When a two-Hf-backed O dangling-bond trap near the amorphous HfO2/single-layer WSe2 interface (1.6 Å into the a-HfO2 from interface 1) is calculated with HISS (remark: one site in one model; one charge is only metastable; the same calculation in HSE06 missed its lab check), the transition level above valence band of monolayer WSe2 (0/-1) is -0.85 eV.